Simulation summary

tetragonal V3Fe2 in P4/mmm, No. 123, (101) facet, 11.2-Å-thick slab by r2SCAN+rVV10 (remark: doubtful: it includes the strain energy of another functional's geometry) => surface energy σ 3.12 J/m^2
monoclinic Ru3CoNi2 in Cm, No. 8, (010) facet, 6.5-Å-thick slab by BEEF-vdW (remark: doubtful: it includes the strain energy of another functional's geometry) => surface energy σ 2.65 J/m^2
Fe4Ni in R-3m, (0001) surface, 10.0 Å film by r2SCAN+rVV10 (remark: doubtful: it includes the strain energy of another functional's geometry) => surface energy σ 2.79 J/m^2
tetragonal InSn2Sb in I-42d, No. 122, (110) facet, 7.0-Å-thick slab by DFT (LDA) (remark: doubtful: it includes the strain energy of another functional's geometry) => surface energy σ 0.56 J/m^2
CaPd2NiGa4 in R-3m, (10-10) surface, 3.6 Å film by DFT-PBEsol => surface energy σ 1.32 J/m^2
BaPt4Al4 in I4/m, (001) surface, 9.2 Å film by DFT (r2SCAN) => surface energy σ 1.20 J/m^2
AcBr2I in Cmcm, (100) surface, 9.6 Å film by DFT-PBEsol => surface energy σ 0.33 J/m^2
tetragonal MgScZr in P4/nmm, No. 129, (100) facet, 8.0-Å-thick slab by DFT-PBEsol => surface energy σ 1.43 J/m^2
LiBi in P4/mmm, (110) surface, 16.5 Å film by PET-MAD-S 1.6 (machine-learned potential) => surface energy σ 0.36 J/m^2
orthorhombic CsK2CdF5 in Immm, No. 71, (010) facet, 9.6-Å-thick slab by vdW-DF3-opt2 (remark: doubtful: it includes the strain energy of another functional's geometry) => surface energy σ 0.56 J/m^2
hexagonal ZrNbAlC in P-6m2, No. 187, (11-20) facet, 6.3-Å-thick slab by hybrid DFT (HSE06) (remark: doubtful: it includes the strain energy of another functional's geometry) => surface energy σ 2.39 J/m^2
orthorhombic Ca4AgCuN2 in Amm2, No. 38, (010) facet, 7.0-Å-thick slab by PET-OMAD-S (machine-learned potential) => surface energy σ 0.96 J/m^2
trigonal Y2RhZn6 in P-3m1, No. 164, (11-20) facet, 11.1-Å-thick slab by DFT (LDA) (remark: doubtful: it includes the strain energy of another functional's geometry) => surface energy σ 1.80 J/m^2
monoclinic strontium peroxide in C2/c, No. 15, (010) facet, 3.8-Å-thick slab by DFT (r2SCAN) => surface energy σ 0.86 J/m^2
tetragonal Ba2CaReO6 in I4/m, No. 87, (100) facet, 11.8-Å-thick slab by hybrid DFT (HSE06) (remark: doubtful: it includes the strain energy of another functional's geometry) => surface energy σ 0.92 J/m^2
orthorhombic potassium aurate in Cmcm, No. 63, (100) facet, 10.8-Å-thick slab by DFT-PBEsol => surface energy σ 0.21 J/m^2
tetragonal Ni3Sb in I4/mmm, No. 139, (100) facet, 7.3-Å-thick slab by DFT (r2SCAN) => surface energy σ 1.86 J/m^2
orthorhombic Ca2MgSe3 in Immm, No. 71, (100) facet, 4.0-Å-thick slab by PBEsol+D3(BJ) (remark: doubtful: it includes the strain energy of another functional's geometry) => surface energy σ 0.90 J/m^2
monoclinic ordered InSe0.5S0.5 in P2/m, No. 10, (100) facet, 13.9-Å-thick slab by hybrid DFT (HSE06) (remark: doubtful: it includes the strain energy of another functional's geometry) => surface energy σ 0.76 J/m^2
monoclinic Ba2Mg6In in C2/m, No. 12, (100) facet, 10.6-Å-thick slab by r2SCAN+D3(BJ) => surface energy σ 0.60 J/m^2
tetragonal LaRuIrGa2 in I-4m2, No. 119, (100) facet, 8.7-Å-thick slab by DFT (r2SCAN) (remark: doubtful: it includes the strain energy of another functional's geometry) => surface energy σ 1.78 J/m^2
tetragonal disilicon carbide in I-4m2, No. 119, (100) facet, 6.5-Å-thick slab by DFT (r2SCAN) => surface energy σ 1.63 J/m^2
tetragonal Cu2Ge in P4/nmm, No. 129, (100) facet, 9.2-Å-thick slab by MACE-MPA-0 (machine-learned potential) => surface energy σ 1.01 J/m^2
rhombohedral Y3Se2 in R-3c, No. 167, (10-11) facet, 11.3-Å-thick slab by hybrid DFT (HSE06) (remark: doubtful: it includes the strain energy of another functional's geometry) => surface energy σ 0.81 J/m^2
tetragonal Sc5As4Se in I4/m, No. 87, (110) facet, 6.0-Å-thick slab by DFT-PBEsol => surface energy σ 1.30 J/m^2
rhombohedral Ir3Co4 in R-3m, No. 166, (11-20) facet, 5.2-Å-thick slab by DFT (LDA) (remark: doubtful: it includes the strain energy of another functional's geometry) => surface energy σ 3.50 J/m^2
CaScHf2N4 in Imma, (110) surface, 11.4 Å film by MS0 (remark: doubtful: it includes the strain energy of another functional's geometry) => surface energy σ 1.17 J/m^2
orthorhombic plutonium in Fddd, No. 70, (010) facet, 9.7-Å-thick slab by SevenNet-l3i5 (machine-learned potential) => surface energy σ 0.81 J/m^2
BaGaSnSb3 in P21/m, (010) surface, 6.7 Å film by DFT-PBEsol => surface energy σ 0.42 J/m^2
cubic NbMnRuIr in F-43m, No. 216, (110) facet, 8.7-Å-thick slab by vdW-DF (remark: doubtful: it includes the strain energy of another functional's geometry) => surface energy σ 2.17 J/m^2
monoclinic silver gallium telluride in P2_1/c, No. 14, (010) facet, 8.2-Å-thick slab by SOGGA (remark: doubtful: it includes the strain energy of another functional's geometry) => surface energy σ 0.26 J/m^2
tetragonal LaYInGa in P4mm, No. 99, (110) facet, 7.8-Å-thick slab by hybrid DFT (HSE06) (remark: doubtful: it includes the strain energy of another functional's geometry) => surface energy σ 0.96 J/m^2